Formula  Symmetry  Case  experimental value  Method  Computed electronic band gap [eV]
CaWO4  I41/a  -  -  HLE17  4.2
orthorhombic Mg-Sc-In-Zn compound MgScInZn  Pmmm  -  -  HSE  0.0
AuCd-type MoIr  -  biaxially strained by +1% in the (001) plane  unstrained MoIr (Pmma): band gap = 0 eV (a metal, no gap)  GGA-PBEsol  0.0
tetragonal Eu-Ag-Sn compound EuAgSn3  I4mm  -  -  HISS  0.0